DFT results

Calculations on PtIr2Al6 intermetallic in Pmmm (ε_biax = +1% in the (001) plane) with PET-OMAD-S (machine-learned potential) yield a volume of 17.3 Å³ per atom.